Task: estimate the PET-MAD-S 1.6 (machine-learned potential) result for Hf4Al2CN [P-3m1].
Answer: lowest optical phonon at the zone centre (negative if imaginary) 57.65 cm⁻¹